1. Ti4In2C in Pnnm: r²SCAN net magnetization 0.00 μB/atom
2. beta-ZrSi in Cmcm: r²SCAN net magnetization 0.00 μB/atom
3. HfTe4 in P4/mcc: r2SCAN+rVV10 ρ 7.31 g/cm3, decomposition energy (negative if stable) 20 meV per atom, cohesive energy (E_coh) 3.92 eV per atom, DOS at the Fermi level 0.20 per eV per atom
4. CaZnSiO4·H2O in Cc, (010) surface plane: r2SCAN+rVV10 surface energy 0.88 J/m²